{"formula": "intermetallic La6Au5Ga", "sg": "No. 71", "xc": "r²SCAN", "gallium 4s occupation number per atom": 1.3, "barycentre of the filled part of the Ga 4s band referenced to the Fermi energy [eV]": -5.91, "gallium 4p occupation number per atom": 2.2, "barycentre of the filled part of the Ga 4p band referenced to the Fermi energy [eV]": -1.38}
{"formula": "intermetallic Y4PdAg3", "sg": "No. 123", "xc": "r²SCAN", "yttrium 4d occupation number per atom": 2.1, "barycentre of the filled part of the Y 4d band referenced to the Fermi energy [eV]": -1.97, "palladium 4d occupation number per atom": 9.3, "barycentre of the filled part of the Pd 4d band referenced to the Fermi energy [eV]": -3.30, "silver 4d occupation number per atom": 9.7, "barycentre of the filled part of the Ag 4d band referenced to the Fermi energy [eV]": -5.24}
{"formula": "BaRh5Sb3", "sg": "Cmcm", "xc": "r²SCAN", "barium 5p occupation number per atom": 6.0, "barycentre of the filled part of the Ba 5p band referenced to the Fermi energy [eV]": -13.67, "rhodium 4d occupation number per atom": 8.5, "barycentre of the filled part of the Rh 4d band referenced to the Fermi energy [eV]": -2.37, "antimony 5s occupation number per atom": 1.5, "barycentre of the filled part of the Sb 5s band referenced to the Fermi energy [eV]": -10.24}
{"formula": "ZrNbAl", "sg": "I4/mmm", "xc": "r²SCAN", "zirconium 4d occupation number per atom": 3.0, "barycentre of the filled part of the Zr 4d band referenced to the Fermi energy [eV]": -1.25, "niobium 4d occupation number per atom": 4.3, "barycentre of the filled part of the Nb 4d band referenced to the Fermi energy [eV]": -1.75, "aluminum 3p occupation number per atom": 2.3, "barycentre of the filled part of the Al 3p band referenced to the Fermi energy [eV]": -1.85}
{"formula": "Ba2CuZn2P3 (barium copper zinc phosphide)", "sg": "No. 194", "xc": "r²SCAN", "barium 5p occupation number per atom": 6.0, "occupied Ba 5p band centre relative to the VBM [eV]": -13.89, "copper 3d occupation number per atom": 9.8, "occupied Cu 3d band centre relative to the VBM [eV]": -3.14, "zinc 3d occupation number per atom": 10, "occupied Zn 3d band centre relative to the VBM [eV]": -7.66}
{"formula": "Rb3AuTe", "sg": "P21/m", "xc": "r2SCAN+rVV10", "rubidium 4p occupation number per atom": 6.0, "occupied Rb 4p band centre relative to the VBM [eV]": -12.22, "gold 5d occupation number per atom": 9.9, "occupied Au 5d band centre relative to the VBM [eV]": -3.29, "tellurium 5s occupation number per atom": 1.8, "occupied Te 5s band centre relative to the VBM [eV]": -10.00}
{"formula": "RbAgPdCl6", "sg": "P312", "xc": "r2SCAN+rVV10", "chlorine 3p occupation number per atom": 5.4, "occupied Cl 3p band centre relative to the VBM [eV]": -2.52}
{"formula": "Sr3Ag9In2", "sg": "Immm", "xc": "r²SCAN", "silver 4d occupation number per atom": 9.9, "barycentre of the filled part of the Ag 4d band referenced to the Fermi energy [eV]": -4.89, "indium 5s occupation number per atom": 1.6, "barycentre of the filled part of the In 5s band referenced to the Fermi energy [eV]": -5.44, "indium 5p occupation number per atom": 2.7, "barycentre of the filled part of the In 5p band referenced to the Fermi energy [eV]": -2.52}
{"formula": "Ti3Ta4W2", "sg": "P-1", "xc": "r²SCAN", "titanium 3d occupation number per atom": 2.9, "barycentre of the filled part of the Ti 3d band referenced to the Fermi energy [eV]": -1.31, "tantalum 5d occupation number per atom": 4.1, "barycentre of the filled part of the Ta 5d band referenced to the Fermi energy [eV]": -1.86, "tungsten 5d occupation number per atom": 5.1, "barycentre of the filled part of the W 5d band referenced to the Fermi energy [eV]": -1.95}
{"formula": "LaRh2Si2 (lanthanum rhodium silicide)", "sg": "No. 129", "xc": "r²SCAN", "silicon 3p occupation number per atom": 2.7, "barycentre of the filled part of the Si 3p band referenced to the Fermi energy [eV]": -3.54}
{"formula": "CaEu2AsBr3", "sg": "No. 123", "xc": "r2SCAN+rVV10", "arsenic 4p occupation number per atom": 4.3, "barycentre of the filled part of the As 4p band referenced to the Fermi energy [eV]": -2.36, "bromine 4p occupation number per atom": 5.4, "barycentre of the filled part of the Br 4p band referenced to the Fermi energy [eV]": -5.48}
{"formula": "GdOI", "sg": "No. 129", "xc": "r2SCAN+rVV10", "gadolinium 5d occupation number per atom": 1.4, "occupied Gd 5d band centre relative to the VBM [eV]": -2.98, "gadolinium 4f occupation number per atom": 7.1, "occupied Gd 4f band centre relative to the VBM [eV]": -3.38, "oxygen 2p occupation number per atom": 4.8, "occupied O 2p band centre relative to the VBM [eV]": -2.76}
{"formula": "ordered CaMg0.5Zn0.5", "sg": "No. 123", "xc": "r²SCAN", "zinc 3d occupation number per atom": 10, "barycentre of the filled part of the Zn 3d band referenced to the Fermi energy [eV]": -7.01}
{"formula": "intermetallic HfPdPtAl", "sg": "No. 216", "xc": "r²SCAN", "aluminum 3p occupation number per atom": 2.4, "barycentre of the filled part of the Al 3p band referenced to the Fermi energy [eV]": -3.81}
{"formula": "Cs2LiScI6", "sg": "P-3m1", "xc": "r2SCAN+rVV10", "cesium 5p occupation number per atom": 6.0, "occupied Cs 5p band centre relative to the VBM [eV]": -7.58, "scandium 3d occupation number per atom": 1.6, "iodine 5p occupation number per atom": 5.5, "occupied I 5p band centre relative to the VBM [eV]": -1.48}
{"formula": "CmSb5O12", "sg": "No. 166", "xc": "r²SCAN", "Cm 6d orbital occupancy per atom": 1.0, "center of gravity of occupied Cm 6d states relative to the valence band edge Ev [eV]": -2.69, "Cm 5f orbital occupancy per atom": 7.1, "center of gravity of occupied Cm 5f states relative to the valence band edge Ev [eV]": -0.93, "antimony 5s occupation number per atom": 1.0, "occupied Sb 5s band centre relative to the VBM [eV]": -6.50}
{"formula": "CaBiF5 (calcium bismuth fluoride)", "sg": "No. 14", "xc": "r²SCAN", "bismuth 6s occupation number per atom": 1.8, "occupied Bi 6s band centre relative to the VBM [eV]": -6.88, "bismuth 6p occupation number per atom": 1.0, "occupied Bi 6p band centre relative to the VBM [eV]": -3.49, "fluorine 2p occupation number per atom": 5.7, "occupied F 2p band centre relative to the VBM [eV]": -2.18}
{"formula": "cubic BaPbO3", "xc": "r²SCAN", "oxygen 2p occupation number per atom": 5.1, "barycentre of the filled part of the O 2p band referenced to the Fermi energy [eV]": -1.49}
{"formula": "intermetallic BaAg2Ga2", "sg": "No. 129", "xc": "r²SCAN", "gallium 4p occupation number per atom": 2.5, "barycentre of the filled part of the Ga 4p band referenced to the Fermi energy [eV]": -2.19}
{"formula": "SrCaTe2", "sg": "P4/mmm", "xc": "r2SCAN+rVV10", "tellurium 5s occupation number per atom": 1.8, "occupied Te 5s band centre relative to the VBM [eV]": -9.89, "tellurium 5p occupation number per atom": 5.4, "occupied Te 5p band centre relative to the VBM [eV]": -1.46}
{"formula": "CaSn3Br8 (calcium tin bromide)", "sg": "No. 166", "xc": "r2SCAN+rVV10", "tin 5s occupation number per atom": 2.0, "occupied Sn 5s band centre relative to the VBM [eV]": -4.97, "tin 5p occupation number per atom": 1.4, "bromine 4p occupation number per atom": 5.4, "occupied Br 4p band centre relative to the VBM [eV]": -2.41}
{"formula": "NaBiP2S6", "sg": "No. 1", "xc": "r²SCAN", "bismuth 6s occupation number per atom": 2.0, "occupied Bi 6s band centre relative to the VBM [eV]": -9.93, "bismuth 6p occupation number per atom": 2.1, "phosphorus 3p occupation number per atom": 2.9, "sulfur 3p occupation number per atom": 4.6, "occupied S 3p band centre relative to the VBM [eV]": -2.14}
{"formula": "intermetallic TiFeIr4Zn2", "sg": "No. 123", "xc": "r²SCAN", "zinc 3d occupation number per atom": 9.9, "barycentre of the filled part of the Zn 3d band referenced to the Fermi energy [eV]": -7.15}
{"formula": "K2PuCl6 (potassium plutonium chloride)", "sg": "No. 12", "xc": "r2SCAN+U", "potassium 3p occupation number per atom": 6.0, "occupied K 3p band centre relative to the VBM [eV]": -11.77, "plutonium 6d occupation number per atom": 2.3, "plutonium 5f occupation number per atom": 4.8, "occupied Pu 5f band centre relative to the VBM [eV]": -1.46, "chlorine 3p occupation number per atom": 5.4}